With AMSET without the carriers' screening of phonons (r2SCAN's bands fitted to HSE06's, with spin-orbit coupling), we obtain for ordered TlSe₀.₅S₀.₅ [P4/mbm, tetragonal] (temperature: 300, bands: hse06, carriers: electrons, doping: 19) a Seebeck coefficient calculated with AMSET at 300 K and an electron concentration of 10¹⁹ cm⁻³ of -250 μV/K, an AMSET-calculated power factor (PF) at 300 K, maximised over electron concentration of 7.7 μW/(cm K²), a (S²σ)_max along the best-performing axis (n-type, T = 300 K, AMSET) of 10.3 μW/(cm K²), an AMSET n-type PF_best/PF_worst at 300 K and the optimal doping for the best axis of 1.6 and a peak n-type ZT at 300 K with an assumed lattice thermal conductivity of 0.19. With AMSET (r2SCAN's bands fitted to HSE06's, with spin-orbit coupling), we obtain for CO₂ [P4₂/mnm, tetragonal] (temperature: 300, bands: hse06, carriers: electrons, doping: 19) a Seebeck coefficient calculated with AMSET at 300 K and an electron concentration of 10¹⁹ cm⁻³ of -265 μV/K, a (S²σ)_max along the best-performing axis (n-type, T = 300 K, AMSET) of 2.8 μW/(cm K²) and an AMSET n-type PF_best/PF_worst at 300 K and the optimal doping for the best axis of 1.2. With AMSET without the carriers' screening of phonons (r2SCAN's bands fitted to HSE06's, with spin-orbit coupling), we obtain for Sn₂SbTe₂ [R3m, rhombohedral] (temperature: 300, bands: hse06, carriers: electrons, doping: 19) a Seebeck coefficient calculated with AMSET at 300 K and an electron concentration of 10¹⁹ cm⁻³ of -219 μV/K, an AMSET-calculated power factor (PF) at 300 K, maximised over electron concentration of 48.1 μW/(cm K²), a (S²σ)_max along the best-performing axis (n-type, T = 300 K, AMSET) of 50.4 μW/(cm K²), an AMSET n-type PF_best/PF_worst at 300 K and the optimal doping for the best axis of 1.2 and a peak n-type ZT at 300 K with an assumed lattice thermal conductivity of 0.85. With AMSET without the carriers' screening of phonons (r2SCAN's bands fitted to HSE06's, with spin-orbit coupling), we obtain for TlInSeS [R3m] (temperature: 300, bands: hse06, carriers: electrons, doping: 19) a Seebeck coefficient calculated with AMSET at 300 K and an electron concentration of 10¹⁹ cm⁻³ of -204 μV/K, an AMSET-calculated power factor (PF) at 300 K, maximised over electron concentration of 7.6 μW/(cm K²), a (S²σ)_max along the best-performing axis (n-type, T = 300 K, AMSET) of 10.5 μW/(cm K²), an AMSET n-type PF_best/PF_worst at 300 K and the optimal doping for the best axis of 1.7 and a peak n-type ZT at 300 K with an assumed lattice thermal conductivity of 0.18. With AMSET (r2SCAN's bands fitted to HSE06's, with spin-orbit coupling), we obtain for CdGeO₃ perovskite [Pnma, orthorhombic] (temperature: 300, bands: hse06, carriers: electrons, doping: 19) a Seebeck coefficient calculated with AMSET at 300 K and an electron concentration of 10¹⁹ cm⁻³ of -97 μV/K, an AMSET-calculated power factor (PF) at 300 K, maximised over electron concentration of 3.4 μW/(cm K²), a (S²σ)_max along the best-performing axis (n-type, T = 300 K, AMSET) of 3.4 μW/(cm K²), an AMSET n-type PF_best/PF_worst at 300 K and the optimal doping for the best axis of 1.0 and a peak n-type ZT at 300 K with an assumed lattice thermal conductivity of 0.10. Calculations on Ba₂CuBi [Fm3̄m, cubic] (temperature: 300, bands: hse06, carriers: electrons, doping: 19) with AMSET without the carriers' screening of phonons (r2SCAN's bands fitted to HSE06's, with spin-orbit coupling) yield a Seebeck coefficient calculated with AMSET at 300 K and an electron concentration of 10¹⁹ cm⁻³ of -284 μV/K, an AMSET-calculated power factor (PF) at 300 K, maximised over electron concentration of 70.1 μW/(cm K²), a (S²σ)_max along the best-performing axis (n-type, T = 300 K, AMSET) of 70.1 μW/(cm K²), an AMSET n-type PF_best/PF_worst at 300 K and the optimal doping for the best axis of 1.0 and a peak n-type ZT at 300 K with an assumed lattice thermal conductivity of 1.10. Calculations on MgAs₂Te₄ [R3̄m, rhombohedral] (temperature: 300, bands: hse06, carriers: electrons, doping: 19) with AMSET without the carriers' screening of phonons (r2SCAN's bands fitted to HSE06's, with spin-orbit coupling) yield a Seebeck coefficient calculated with AMSET at 300 K and an electron concentration of 10¹⁹ cm⁻³ of -264 μV/K, an AMSET-calculated power factor (PF) at 300 K, maximised over electron concentration of 62.1 μW/(cm K²), a (S²σ)_max along the best-performing axis (n-type, T = 300 K, AMSET) of 64.5 μW/(cm K²), an AMSET n-type PF_best/PF_worst at 300 K and the optimal doping for the best axis of 1.1 and a peak n-type ZT at 300 K with an assumed lattice thermal conductivity of 0.84. With AMSET (r2SCAN's bands fitted to HSE06's, with spin-orbit coupling), we obtain for CsSbTeO6 [Imma] (temperature: 300, bands: hse06, carriers: electrons, doping: 19) a Seebeck coefficient calculated with AMSET at 300 K and an electron concentration of 10¹⁹ cm⁻³ of -133 μV/K, an AMSET-calculated power factor (PF) at 300 K, maximised over electron concentration of 3.1 μW/(cm K²), a (S²σ)_max along the best-performing axis (n-type, T = 300 K, AMSET) of 3.2 μW/(cm K²), an AMSET n-type PF_best/PF_worst at 300 K and the optimal doping for the best axis of 1.1 and a peak n-type ZT at 300 K with an assumed lattice thermal conductivity of 0.08. Calculations on GeSiBr [P6₃/mmc, hexagonal] (temperature: 300, bands: hse06, carriers: electrons, doping: 19) with AMSET (r2SCAN's bands fitted to HSE06's, with spin-orbit coupling) yield a Seebeck coefficient calculated with AMSET at 300 K and an electron concentration of 10¹⁹ cm⁻³ of -182 μV/K, an AMSET-calculated power factor (PF) at 300 K, maximised over electron concentration of 17.1 μW/(cm K²), a (S²σ)_max along the best-performing axis (n-type, T = 300 K, AMSET) of 25.7 μW/(cm K²), an AMSET n-type PF_best/PF_worst at 300 K and the optimal doping for the best axis of 533.2 and a peak n-type ZT at 300 K with an assumed lattice thermal conductivity of 0.43.